Formula, System, Functional, Remark, "E(-1/-2) − EV, with EV of Si [eV]", E_CBM(Si) − ε(-1/-2) [eV], (-1/-2) charge transition level above the a-SiO2 VBM [eV], (-1/-2) charge transition level below the CBM of amorphous SiO2 [eV]
O_i close to the Si(110)–SiO2 boundary, "1.2 Å into the Si from interface 2, bonded to 2 Si at charge 0, bonded to 2 Si at charge -2", hybrid DFT (HSE06), one site in one model; a metastable level; its rebonding leaves an atom further out short of a bond; a charge may be bound only by the small cell; this method missed its lab check, 1.03, 0.09, 4.63, 2.84